DFT results

| Crystal | Symmetry | Case | Theory | Remark | Result |
|---|---|---|---|---|---|
| Sn3Sr | R-3m, rhombohedral | Ba-on-Sr substitution (Ba_Sr) (site 1 of 2), 1 out of 8 | GGA-PBEsol | - | unit-cell edge length a 6.915 Å; lattice parameter c 32.77 Å; average nearest-neighbor distance at the 12-coordinate dopant site 3.512 Å; change in average atomic volume 1.252 % |
| Te6Zr5 | P-3m1, trigonal | - | SG4 | doubtful: it includes the strain energy of another functional's geometry | E_f -0.96 eV per atom |
| Hf2Se6Ta | R-3, rhombohedral | atomically thin sheet, 2L | HSE06+D3(BJ) | - | vacuum work function 4.94 eV |
| (100)-oriented AlHfRh surface | Pnma, orthorhombic | 12.6 Å thin film | r²SCAN | - | average nearest-neighbor distance ⟨dNN⟩ 2.528 Å; slab thickness between the outermost nuclei 11.67 Å; shortest interatomic contact 2.452 Å |
| HfO7Si2V | C2, monoclinic | neutral O monovacancy (v_O) (site 2 of 4), 33 atoms per supercell | r2SCAN+D3(BJ)-ATM | - | calculated max. energy gap near EF 1.585 eV; calculated energy separation between the highest filled and lowest empty states 1.585 eV |
| B2 SeTh | - | - | PET-MAD-S 1.6 (machine-learned potential) | - | E_f -1.59 eV per atom |
| CoS | P-3m1 | Bi substituting for Co, 1 in 18 | GGA-PBEsol | doubtful: two programs disagree under PBEsol | total magnetization of the cell 0.937 μB |
| F6NiSn2 | P-3, trigonal | - | HISS | - | largest atomic spin magnetic moment 1.813 μB |
| AlLiPtTi | P4/nmm, tetragonal | - | TM | - | density of states N(E) averaged over approximately EF ± 0.4 eV 0.508 states/eV per atom |
| Co3TaTi2 | Imma, orthorhombic | - | GGA-PBEsol | - | lowest zone-center optical phonon frequency (negative if imaginary) -37.08 cm⁻¹ |
| Cu3VZr2 | R-3m, rhombohedral | - | AM05 | - | total magnetic moment per atom 0.10 μB per atom |
| Al16Ir7Ti6 | Fm-3m, cubic | - | r2SCAN+SOC | - | E_f -0.84 eV per atom |
| Bi5S2SbTe7 | Cm, monoclinic | atomically thin sheet, 2L | vdW-DF2 | - | calculated energy gap 0.73 eV |
| Au2Ni7 | P-31m, trigonal | neutral Ni monovacancy (V_Ni) (next to 6 Au and 6 Ni), 27 atoms per supercell | r²SCAN | - | density of states N(E) averaged over approximately EF ± 0.4 eV 1.079 states/eV per atom; spin polarization near EF -69.98 %; largest atomic spin magnetic moment 0.876 μB |
| Cl6KNaOs | P312, trigonal | Pb-on-Na substitution (Pb_Na), 1 out of 6 | GGA-PBEsol | - | total magnetization of the cell 11 μB; largest atomic spin magnetic moment 1.183 μB |
| (100)-oriented C6TiZr5 surface | C2/m, monoclinic | 6.9 Å thin film | r²SCAN | - | vacuum work function 3.56 eV |